DFT results

[r2SCAN] Ga2AlN3 (Cmc2_1), temperature: 300, grain: 20: lattice thermal conductivity along the most conductive direction at 300 K (BTE, r2SCAN) = 123.78 W/(m K), isotope-pure κph at T = 300 K, averaged over directions (BTE, r2SCAN) = 125.77 W/(m K), r2SCAN BTE 4ph share of heat-carrying phonon scattering at T = 300 K = 2.5 %, r2SCAN BTE mean free path Λ50 at 50% thermal conductivity accumulation at 300 K = 654.9 nm, κ_lat along the a axis at 300 K from the phonon Boltzmann equation in r2SCAN = 111.88 W/(m K), κph(300 K) parallel to b from the Peierls–Boltzmann equation at the r²SCAN level = 120.48 W/(m K)
[r2SCAN] Ca5Sb2Te2 (Cmce): lattice thermal conductivity along the most conductive direction at 300 K (BTE, r2SCAN) = 1.00 W/(m K)
[r2SCAN] CaHgO2 (R-3m): lattice thermal conductivity along the most conductive direction at 300 K (BTE, r2SCAN) = 21.53 W/(m K), lattice thermal conductivity enhancement on isotopic purification at 300 K (r2SCAN) = 1.6 %
[r2SCAN] Ca2NdNbO6 (Pc): lattice thermal conductivity along the most conductive direction at 300 K (BTE, r2SCAN) = 1.69 W/(m K)
[r2SCAN] TlLaF4 (Pnma), temperature: 300: lattice thermal conductivity along the most conductive direction at 300 K (BTE, r2SCAN) = 1.31 W/(m K), isotope-pure κph at T = 300 K, averaged over directions (BTE, r2SCAN) = 0.95 W/(m K), r2SCAN BTE 4ph share of heat-carrying phonon scattering at T = 300 K = 23.0 %, r2SCAN BTE mean free path Λ50 at 50% thermal conductivity accumulation at 300 K = 2.4 nm, κ_lat along the a axis at 300 K from the phonon Boltzmann equation in r2SCAN = 0.93 W/(m K), κph(300 K) parallel to b from the Peierls–Boltzmann equation at the r²SCAN level = 1.31 W/(m K)
[r2SCAN] AgMg2GaTe4 (I-4), temperature: 300: lattice thermal conductivity along the most conductive direction at 300 K (BTE, r2SCAN) = 3.06 W/(m K), isotope-pure κph at T = 300 K, averaged over directions (BTE, r2SCAN) = 2.91 W/(m K), r2SCAN BTE 4ph share of heat-carrying phonon scattering at T = 300 K = 22.1 %, r2SCAN BTE mean free path Λ50 at 50% thermal conductivity accumulation at 300 K = 106.6 nm, κ_lat along the a axis at 300 K from the phonon Boltzmann equation in r2SCAN = 3.06 W/(m K), κph(300 K) parallel to b from the Peierls–Boltzmann equation at the r²SCAN level = 3.06 W/(m K)
[r2SCAN] CaIrO3-type magnesium metasilicate: lattice thermal conductivity along the most conductive direction at 300 K (BTE, r2SCAN) = 25.45 W/(m K)
[r2SCAN] Rb3AlO3 (C2/m): lattice thermal conductivity along the most conductive direction at 300 K (BTE, r2SCAN) = 1.38 W/(m K)
[r2SCAN] Hf3TiO8 (P-1): lattice thermal conductivity along the most conductive direction at 300 K (BTE, r2SCAN) = 5.03 W/(m K)
[r2SCAN+rVV10] Cu2CdSiTe2Se2 (C2): lattice thermal conductivity along the most conductive direction at 300 K (BTE, r2SCAN) = 3.78 W/(m K)
[r2SCAN+rVV10] Mg2HgZnS4 (I-42m): lattice thermal conductivity along the most conductive direction at 300 K (BTE, r2SCAN) = 4.20 W/(m K)
[r2SCAN] GaAl7O12 (R-3): lattice thermal conductivity along the most conductive direction at 300 K (BTE, r2SCAN) = 20.54 W/(m K)